kesterite Cu2ZnGeS4 in #82 by HSE06 => enthalpy of formation -0.59 eV/atom
chalcopyrite CuGaSe2 by PBE => enthalpy of formation -0.48 eV/atom; vs measured: formation enthalpy -316.6 kJ/mol
hexagonal SrNiTeO6 in #173 by r2SCAN+U => net spin moment 0.00 μB per atom
monoclinic CdZn(OH)4 in #4, spin-restricted by r2SCAN+D4 => V/N 8.9 Å^3/atom
tetragonal La2Pt2Bi in #127 by r2SCAN => V/N 25.5 Å^3/atom
monoclinic K3As11 in #5 by HSE06 => calculated smallest direct gap 2.25 eV
orthorhombic BiHgO2I in #62 by r2SCAN+rVV10 => calculated energy band gap 2.15 eV
hexagonal Tl3TaO4 in #173 by HSE06 => net spin moment 0.00 μB per atom
tetragonal CeIrPt2 in #123 by r2SCAN => net spin moment 0.00 μB per atom
hexagonal Th2MnSi3 in #191 by r2SCAN => V/N 20.6 Å^3/atom
hexagonal CoO in #194 by r2SCAN+U => density 6.41 g/cm³, formation energy with respect to competing phases 35 meV atom⁻¹; vs measured: CoO (Fm-3m): density 6.438 g/cm³ (298 K)
hexagonal Cs3SnTe in #194 by PBE => enthalpy of formation -0.30 eV/atom
rhombohedral Li6AcSb3 in #166 by HSE06 => calculated energy band gap 0.66 eV
trigonal CaYbZn2In2 in #164 by r2SCAN => calculated energy band gap 0.00 eV
LiBeN in R3m by HSE06 => calculated smallest direct gap 4.09 eV
hexagonal BaCuAs in #194 by r2SCAN => K0 57 GPa